r2SCAN gives a (1 0 0)-oriented half-Heusler ZrPtSn surface (Pt termination above ZrSn, from the bulk band edges) a valence band maximum below the vacuum level of 5.00 eV.

r2SCAN with HSE06 band edges predicts that the V_Cd defect in CdBeSe2 [Pna21, #33] has a luminescence band width at 300 K for capture of an electron by the defect with charge -1 of 0.34 eV.

HSE06 predicts that the (1 0 0) facet of changchengite (BiIrS) (BiS termination above Ir, from the bulk band edges) has an EA of 3.81 eV.

r2SCAN with HSE06 band edges gives the Cl_O defect in SrSn(PO4)2 [C2/c, #15] (frac. coords [0.05, 0.28, 0.1], Wyckoff symbol 8f) a (1+/1−) charge transition level above the VBM of 4.33 eV and a (1+/1−) charge transition level below the CBM of 1.49 eV.